Simulation summary

When S replacing O in monoclinic zirconium dioxide (charge -1, spin 1/2, on the O site with 3 Zr at a mean 2.09 Å, about C1 symmetry, nucleus: Zr with 7 O at 2.06 to 2.30 Å, 5.63 Å from the atom with the most spin) is calculated with r2SCAN on HSE06 geometries (remark: hardly checked against measurements for such a metal; the orbital term is left out, and may be large; the isotropic part lacks core polarization; in a test radical the isotropic part was over 25% off the all-electron value), the ⁹¹Zr anisotropic hyperfine coupling constant b (A∥ = a + 2b) is 0.35 MHz.
When a Ga–W defect pair (Ga_Hf–W_Hf) in HZO [Pc, #7] (polar orthorhombic phase, Hf and Zr in alternate (001) planes, charge 0, spin 1/2, about C1 symmetry, nucleus: Zr with 7 O at 2.02 to 2.32 Å, 3.46 Å from the atom with the most spin) is calculated with r2SCAN on HSE06 geometries (remark: hardly checked against measurements for such a metal; the isotropic part lacks core polarization; in a test radical the isotropic part was over 25% off the all-electron value), the ⁹¹Zr anisotropic hyperfine coupling constant b (A∥ = a + 2b) is 0.44 MHz.